DFT results

| crystal | symmetry | method | average interband ε₂ between 800 and 2500 nm |
|---|---|---|---|
| VMo15 | Cmmm | r2SCAN | 23 |